First-principles data

formula & case & theory & remark & intrinsic coercive field from max. dE/dP along the path, forward switching [MV/cm] & intrinsic E$_{c}$ from the steepest slope of the path (backward) [MV/cm] \\
\hline
wurtzite ZnO with Hf on 4.17% of the cation sites and compensating vacancies on 4.17% of the cation sites & stress-free, one quasi-random Zn44Hf2O48 cell, uniform polarization reversal through the layered hexagonal structure & r²SCAN & the same calculation in r2SCAN+rVV10 missed its lab check; real films switch at far lower fields & 12.6 & 12.3 \\
polar o-phase HfO$_{2}$ (Pca21, No. 29) with anion-site fractions of 3.12% N and 3.12% F & uniform P → −P switching, polar ↔ spacer layer conversion, unstressed Hf$_{32}$O$_{60}$N$_{2}$F$_{2}$ cell & GGA-PBEsol & the same calculation in r2SCAN+rVV10 missed its lab check; another path to the same state is lower; real films switch at far lower fields & 17.0 & 9.8 \\
erbium-doped HfO$_{2}$ in the polar Pca2_1 phase, Er on 6.25% of cation sites with compensating V_O on 1.56% of O sites & -2% biaxially strained (111) film, disorder represented by a single Hf$_{30}$Er$_{2}$O$_{63}$ SQS, concerted polarization flip along the tetragonal pathway & r²SCAN+rVV10 & this method missed its lab check; real films switch at far lower fields & 12.8 & 11.0 \\
wz-AlN:Zn,Ge with 4.17% Zn and 4.17% Ge as percentages of all cation sites & fully relaxed, one Al$_{44}$Zn$_{2}$Ge$_{2}$N$_{48}$ SQS, uniform switching through the layered hexagonal (P6_3/mmc) structure & GGA-PBEsol & the same calculation in r2SCAN+rVV10 missed its lab check; real films switch at far lower fields & 29.6 & 29.7 \\